DFT results

r²SCAN+rVV10 gives Cs3NaAg2Bi2 [#6] an E above hull of 46 meV atom⁻¹, an atomization energy per atom of 2.23 eV/atom, a ρ_calc of 5.55 g/cm³ and a SOC-corrected formation energy of -0.356 eV/atom. r2SCAN gives BaV2SiO8 [#147] a 5p-projected electron count per Ba site in the occupied bands of 5.9, a band center ε_5p − E_VBM of occupied Ba states of -10.23 eV, a 3d-projected electron count per V site in the occupied bands of 3.0, a band center ε_3d − E_VBM of occupied V states of -3.16 eV, a 3p-projected electron count per Si site in the occupied bands of 0.8 and a band center ε_3p − E_VBM of occupied Si states of -5.14 eV. r2SCAN predicts that La4Mg [R-3m] has a 5d-projected electron count per La site in the occupied bands of 2.4, a barycentre of the filled part of the La 5d band referenced to the Fermi energy of -0.92 eV, a 4f-projected electron count per La site in the occupied bands of 0.1 and a barycentre of the filled part of the La 4f band referenced to the Fermi energy of -0.55 eV. r2SCAN gives Sc3Ni2CuAl3 [#189] an average atomic basin volume of scandium from Bader analysis of 11.0 Å3, an average atomic basin volume of nickel from Bader analysis of 22.4 Å3, an average atomic basin volume of copper from Bader analysis of 24.6 Å3 and an average atomic basin volume of aluminum from Bader analysis of 13.7 Å3.